HSE predicts that substitutional Zr on the Si site near the interface of orthorhombic Hf0.5Zr0.5O2(100) on amorphous SiO2 (a-SiO2 side, 1.1 Å from interface 1, site with 4 O nearest neighbors) (remark: one site in one model; a metastable level; involves a charge at which the stack's own anions bond to each other; this method missed its lab check; includes rebonding) has a vertical trap level above EV of orthorhombic Hf0.5Zr0.5O2 for charge +2 to +1 of 5.42 eV, a Franck-Condon shift in the final state of the +2 → +1 charge transition of 3.55 eV and a mass-weighted distortion ΔQ (+2/+1) of 5.2 amu^½ Å.